First-principles data

compound & symmetry & case & functional & remark & result \\
\hline
a 5-atom Zn cluster on Ta(110) & - & unreacted with the surface & GGA-PBEsol & the same calculation in r2SCAN+rVV10 missed its lab check & E$_{upright}$/heaped − E$_{flat}$ 0.58 eV \\
theta-Al2O3 & C2/m & Hf on Al's site next to Mg on Al's site, in its lowest form at each charge & HSE & not checked against measurements & relaxation volume of the defect with charge +1, electron chemical potential at the VBM 17.1 Å^3; relaxation volume ΔV$_{rel}$ of the +1 charge state, Fermi energy at the conduction band edge 24.4 Å^3 \\
cubic yttrium oxide & - & pair made of zirconium replacing yttrium and germanium replacing yttrium (ZrY–GeY), charge +1, spin 1/2, on the Y site with 6 O at a mean 2.28 Å and the Y site with 6 O at a mean 2.28 Å, about C1 symmetry, nucleus: O with 1 Zr at 2.00 Å and 2 Y at 2.21 to 2.30 Å, 3.04 Å from the atom with the most spin & r2SCAN on HSE06 geometries & this charge is never the stable one; in a test radical the isotropic part was over 25% off the all-electron value & isotropic hyperfine interaction with the oxygen-17 nucleus -32.6 MHz; axial component of the ¹⁷O hyperfine tensor, (A∥ − A$_{iso}$)/2 -6.16 MHz \\
a-Si:H with 10 at.% H (H$_{12}$Si$_{108}$ model) & - & reaction Si-Si + HCl → Si-Cl + H-Si of one molecule with one Si-Si bond, at one 2.41 Å bond picked as typical, with the attacked Si bonded to 4 Si, and the leaving Si to 4 Si at angles of 90°, 107° and 118° to the bond & rev-vdW-DF2 on r2SCAN+rVV10 geometries & the same calculation in r2SCAN+rVV10 missed its lab check on reaction energies; a learned potential made the glass; some cells of the glass have a lower form & energy of reaction from the separated gas molecule and glass, negative when energetically favored -0.52 eV \\
silicon carbide & P6$_3$mc & Ni interstitial at an a-type TED, 4H polytype, Burgers vector 1/3⟨11-20⟩, line along [0001], glide plane (1-100), lowest core structure found, one defect per 10.1 Å of line & r²SCAN & - & nearest-neighbor distance of Ni in bulk, q = 0 1.98 angstrom; Löwdin atomic charge on Ni in the bulk (q = 0) 0.68 e; relaxation volume in the bulk, charge state 0 8.6 Å^3 \\
ZrSiO4 & I41/amd & interstitial H, net spin 1 μB at charge 0 and 0 μB at charge -1, in a metastable form at charge 0 & HSE06 + one-dimensional multiphonon theory & one charge is never the lowest (negative U); one vibration describes it poorly; other routes probably dominate; such values missed their lab check badly, and real capture can be far faster & direct multiphonon-emission cross section for valence-band hole capture at 300 K, q = -1 2.6e-17 cm²; direct multiphonon-emission cross section for valence-band hole capture at 150 K, q = -1 2.4e-17 cm²; direct multiphonon-emission cross section for valence-band hole capture at 450 K, q = -1 5e-17 cm²; hole trapping coefficient at 300 K via direct multiphonon emission, trap charge state -1 prior to capture 1.6e-10 cm³/s; activation energy of the hole capture cross section near 300 K for charge state -1 0.03 eV \\
magnesium oxide & - & pair made of a vacancy on the oxygen sublattice and sodium replacing magnesium (VO–NaMg), charge 0, spin 1/2, about C4v symmetry, nucleus: Mg with 5 O at 2.02 to 2.10 Å, 3.13 Å from the atom with the most spin, mean of 4 alike & DD-PBE0 on HSE06 geometries & - & C$_Q$(²⁵Mg) 6.30 MHz; Voronoi spin population of the atom 0.124 electrons \\
α-cristobalite SiO$_2$(101) surface with 4.9 single silanol groups per nm² & - & band of the Si-O stretch of O bonded to Hf and Si (mixed with the Hf-O stretch of O bonded to Hf and Si; one mode per cell) at the reacting site after the step O-H* + Hf(OiPr)4 → O-Hf(OiPr)3* + iPrOH, 1.6 nm² cell & rev-vdW-DF2 & the product may have lower forms & mean length of the bonds involved in the stretch 1.612 angstrom \\
Mg$_3$CdTe$_4$ & P-43m & niobium replacing magnesium (NbMg), an ordered alloy & r2SCAN+rVV10 with HSE06 band edges & spin-orbit coupling matters here, and is left out; less sure for a partly filled d or f shell; a charge may not be stable; an unsure finite-size correction; the host's gap may be too narrow & trap level E$_t$ − E$_v$ (3+/2+) 0.07 eV; trap depth E$_c$ − E$_t$ (3+/2+) 2.69 eV \\
aluminum nitride & - & pair made of zirconium replacing aluminum and scandium replacing aluminum (ZrAl–ScAl), charge 0, spin 1/2, about C1 symmetry, nucleus: Al with 4 N at 1.84 to 1.91 Å, 5.35 Å from the atom with the most spin & HSE & the isotropic part lacks core polarization & isotropic hyperfine parameter a for ²⁷Al 15.3 MHz; ²⁷Al dipolar hyperfine coupling b (A$_∥$ = a$_{iso}$ + 2b) 0.73 MHz \\
dissociation of adsorbed HCOOH into adsorbed COOH and H on CO-precovered Ir(111) (3.9 CO per nm²) & - & 1.03 nm² cell & r2SCAN+rVV10//rev-vdW-DF2 & not checked against measurements & ΔE of reaction with adsorbates at infinite separation -0.64 eV \\
a-In-Ga-O (cation ratio In:Ga = 2:1) & - & In atom (bonded to 5 O; 3.94 Å from the defect) at an O vacancy (charge +2; the missing O was bonded to 3 In; nearest metals In at 2.3 Å, In at 2.6 Å, Ga at 2.9 Å, In at 3.3 Å and Ga at 3.4 Å) & r²SCAN & such values missed their lab check, which had only other elements; a learned potential made the glass & ¹¹⁵In C_Q 112 MHz; electric field gradient asymmetry parameter 0.25 \\
reaction Cu(hfac)(cod)* → Cu(hfac)* + cod* on Al-terminated θ-CuAl2(001) precovered with 1.6 hfac per nm² & - & 1.83 nm² cell, cod: 1,5-cyclooctadiene, hfac: hexafluoroacetylacetonate & r2SCAN+rVV10//rev-vdW-DF2 & the same calculation in rev-vdW-DF2 missed its lab check on clean surfaces' barriers; the barrier may be far too high, as the path may not begin at the reactant's lowest pose; the surface itself rearranges; the layer rearranges into a higher form than its reference, and a lower one may exist; it binds differently on the clean surface; further bonds break past the saddle & ΔΔE_TS (covered − clean, each vs. gas phase) 1.19 eV \\
germanium & - & pair made of a substitutional nitrogen impurity and a substitutional carbon impurity (NGe–CGe), at the measured lattice, charge -3, C1 symmetry, atom: the defect's N, with 1 C and 1 Ge as neighbours & r²SCAN & - & Einstein frequency along the stiffest axis (all other atoms fixed) 1226 1/cm; Einstein wavenumber along the intermediate principal axis (all other atoms fixed) 351 1/cm; lowest principal Einstein frequency of the atom with the rest of the lattice held fixed 238 1/cm \\
monoclinic zirconia & P2$_1$/c & pair made of gallium replacing zirconium and chlorine replacing oxygen (GaZr–ClO), charge -1, spin 1/2, on the O site with 3 Zr at a mean 2.09 Å, about C1 symmetry, nucleus: Zr with 7 O at 2.05 to 2.30 Å, 5.64 Å from the atom with the most spin & DD-PBE0 on HSE06 geometries & not checked against measurements; this charge is never the stable one & C$_Q$(⁹¹Zr) -26.0 MHz \\
the reaction Mo(acac)3* → Mo(acac)2* + acac* on Mo(110) precovered with 3.4 C2H5 per nm² & - & 1.75 nm² cell, acac: acetylacetonate & harmonic transition-state theory on rev-vdW-DF2 & this method missed its lab check on clean surfaces' barriers; may be too fast, as any rise to the separated fragments isn't counted & log₁₀ of the forward rate constant k$_f$ (s⁻¹) at 200 °C 11.4; log₁₀ of the forward rate constant k$_f$ (s⁻¹) at 300 °C 12.0; log₁₀ of the forward rate constant k$_f$ (s⁻¹) at 400 °C 12.5; log10 of the reactive uptake coefficient at 300 °C, excluding site blocking by the layer 0.0 \\
a-In-Zn-O (cation ratio In:Zn = 2:1) & - & Zn atom (bonded to 5 O; to 4 O without the defect; 2.88 Å from the defect) at interstitial H (charge -1; as a hydroxyl; nearest metals Zn at 2.4 Å, Zn at 2.7 Å, Zn at 2.7 Å, In at 2.8 Å and In at 2.9 Å) & r²SCAN & not checked against measurements; a learned potential made the glass; it may ionize in a larger cell; metals trap two of the electrons, and in HSE06 such forms are almost never as stable as charge +1; includes a lasting rearrangement of the glass; without the cell's charged background, about 0.2 eV higher per unit of positive charge; with the core hole its sign may differ & initial-state Zn 1s core-level shift (CLS) from the mean Zn binding energy in the defect-free film -0.13 eV; Zn 1s BE shift (initial state only, same atom, defective minus pristine) -0.05 eV \\
monoclinic HfO2 & P21/c & Sn on Hf's site next to interstitial H, net spin 1 μB at charge 0 and 0 μB at charge -1, in a metastable form at charge -1 & HISS & one charge is never the lowest (negative U); the host also self-traps holes; such values missed their lab check & emission linewidth at 0 K for hole capture by the -1 charge state 0.62 eV \\
exchange reaction SiHCl$_2$CH$_3$(g) + Al(CH$_3$)$_3$(g) → SiHCl(CH$_3$)$_2$(g) + Al(CH$_3$)$_2$Cl(g) & - & - & PW6B95-D3(BJ)//ωB97X-D3(BJ) & not checked against measurements & molar reaction enthalpy Δ$_r$H at T = 298 K -79.7 kJ mol⁻¹ \\
clean, distorted cubic TaN(100) surface & - & N atom (in C6H18N3Sn; bonded to 2 C and Sn, and to Ta of the surface; one of 2 alike) of reacted Sn(NMe2)4 (split into C6H18N3Sn (on Ta) and C2H6N (on Ta)), coverage 0.65 per nm² & r2SCAN on r2SCAN+rVV10 geometries & the thin slab distorts; the surface is metastable, as it has a lower form; other products may be lower & ground-state QTAIM charge of N -1.25 e; net Bader charge of the core-ionized nitrogen atom, core-hole charge included -1.20 e; ΔN$_{Bader}$ of the adsorbate (core-hole state minus ground state, overestimates charge transfer) 0.53; max–min spread in initial-state N 1s chemical shifts among like atoms 0.14 eV \\
Zn at an Ni site in a-Ni$_{50}$Ta$_{50}$ & - & mean over sites & r²SCAN & not checked against measurements; a learned potential made the glass; only 2 sites gave a value & E$_f$ of the substitutional defect relative to bulk Zn and bulk Ni 0.50 eV \\
a 4-atom Pt cluster on bare rutile TiO2(110) & - & unreacted with the surface & rev-vdW-DF2 & the same calculation in r2SCAN+rVV10 missed its lab check; depends on the slab's thickness & E$_{upright}$/heaped − E$_{flat}$ 0.08 eV \\
amorphous In-Ga oxide (In:Ga = 1:5) & - & O atom (bonded to 3 Ga; 2.77 Å from the defect) at an O vacancy holding two H (charge +2; as one H on metal and a hydroxyl; the missing O was bonded to 1 In and 2 Ga; nearest metals Ga at 1.8 Å, Ga at 1.9 Å, In at 2.5 Å, Ga at 3.2 Å and Ga at 3.6 Å) & HSE06 on r2SCAN geometries & such values missed their lab check; a learned potential made the glass & C_Q(¹⁷O) 5.83 MHz \\
bare β-Ga2O3(010) & - & ordered monolayer of the amine C18H39N (R-NH2 → RNH2*, R = octadecyl) & optB88-vdW on rev-vdW-DF2 geometries & not checked against measurements; the uncoated surface has a lower, rebuilt form; a small difference, which magnifies errors; at one density or more, includes a rearrangement of the surface & grafting energy per additional molecule between grafting densities of 1.46 and 2.91 nm⁻² (negative = favourable) -3.4 eV; grafting energy per additional molecule between grafting densities of 2.91 and 4.37 nm⁻² (negative = favourable) -3.6 eV \\
Si(001)-(2×1) with SB steps having rebonded edges and H passivation away from the reaction site & - & reaction SiH3CH3(g) → SiH3* + CH3* (dissociative adsorption) at the two atoms of the upper terrace's last dimer (bare Si and bare Si), 4.73 nm² cell & HSE06-D3(BJ)//r2SCAN+rVV10 & not checked against measurements; a bare dimer is flat rather than buckled in some state & energy of adsorption before reaction, with negative values for bound states -0.44 eV; energy of reaction, from isolated reactants to product -2.40 eV \\
bixbyite indium oxide & Ia-3 & pair made of nitrogen replacing oxygen and germanium replacing indium (NO–GeIn), charge +3, C1 symmetry, local vibrational mode: the 2nd highest of 2, mainly a stretch of Ge-N & PBEsol at r2SCAN's lattice & its lab check passed, but had no case like this & harmonic wavenumber ν̃ 665 1/cm \\
Ruddlesden-Popper Ca5Ti4O13 & - & stress-free, space group Cmc21, the ideal Ruddlesden-Popper cell's axes a ≤ b & r2SCAN+rVV10 & - & length of lattice vector a 3.819 angstrom; unit-cell dimension b 3.819 angstrom; unit-cell dimension c 34.556 angstrom; V/f.u. 252.00 Å^3 \\
a-In-Zn-O (cation ratio In:Zn = 5:1) & - & O atom (bonded to 3 In and 1 Zn; 2.75 Å from the defect) at interstitial H (charge -1; as H on metal; nearest metals In at 1.9 Å, In at 2.0 Å, In at 2.8 Å, Zn at 3.0 Å and In at 3.2 Å) & r²SCAN & not checked against measurements; a learned potential made the glass; usually not the lowest form at this charge; includes a lasting rearrangement of the glass; without the cell's charged background, about 0.2 eV higher per unit of positive charge; with the core hole its sign may differ & initial-state O 1s core-level shift (CLS) from the mean O binding energy in the defect-free film 0.46 eV; O 1s BE shift (initial state only, same atom, defective minus pristine) -0.13 eV \\
BPSG with an atomic ratio B:P:Si = 3:2:14 (modeled as Si$_{28}$B$_6$P$_4$O$_{75}$) & - & reaction B-O + HBr → B-Br + H-O of one molecule with one B-O bond, at one 1.35 Å bond picked as typical, with the attacked B bonded to 3 O, and the leaving O to 1 B and 1 Si at an angle of 142° to the bond & PBE0-D3(BJ) on r2SCAN+rVV10 geometries & the glass is a bond-switching model & computed E$_{LUMO}$ − E$_{HOMO}$ at Γ for the starting cell without the molecule 7.81 eV; computed zone-centre energy gap of the cell before the neighbouring molecule reacts 7.21 eV; computed band gap E$_g$ of the simulation cell (Γ point, product) 7.33 eV \\
amorphous In-Ga-Zn-O (In:Ga:Zn = 1:1:2) & - & O atom (bonded to 1 In, 1 Ga and 2 Zn; 2.87 Å from the defect) at an O vacancy (charge 0; the missing O was bonded to 2 In and 2 Zn; nearest metals Zn at 1.6 Å, In at 1.9 Å, In at 2.4 Å, Zn at 2.6 Å and Ga at 3.3 Å) & HSE06 on r2SCAN geometries & such values missed their lab check; a learned potential made the glass & C_Q(¹⁷O) -1.92 MHz \\
a shorted capacitor of polar (Pca21) Hf0.5Zr0.5O2 (001) between O-ended RuO2(100) electrodes & - & 8 cation planes thick, ordered alloy, rutile RuO2 strained to fit the film, abrupt single-domain model, polarization counted from cubic fluorite, with 1/2 N added for each outermost cation at its top interface & TASK on r2SCAN+rVV10 geometries & not checked against measurements; sensitive to spin & ΔΦ$_{Bn}$ (mean of top and bottom interfaces, up minus down polarization) 0.88 eV \\
bimolecular gas-phase abstraction step Cl + RhH(PF$_3$)$_4$ → Rh(PF$_3$)$_4$ + HCl & - & - & transition-state theory with Eckart tunneling on ωB97M-V//ωB97X-D3(BJ) & not checked against measurements; in ωB97M-V at 300 °C it's limited by collisions, so only an upper bound; overstated, as the saddle lies below the reactants & high-pressure-limit log₁₀(reaction efficiency per collision) at 100 °C 0.0; high-pressure-limit log₁₀(reaction efficiency per collision) at 200 °C 0.0; high-pressure-limit log₁₀(reaction efficiency per collision) at 300 °C 0.0; high-pressure-limit log₁₀(reaction efficiency per collision) at 400 °C 0.0 \\